Computed values

rev-vdW-DF2 gives the (001) surface of FeB-type manganese monoboride (8.1 Å slab) a density of states within about 0.2 eV of the Fermi level of 0.671 states/eV per atom, a spin polarisation near the Fermi level of 30.14 % and a largest spin moment on one atom of 2.173 μB.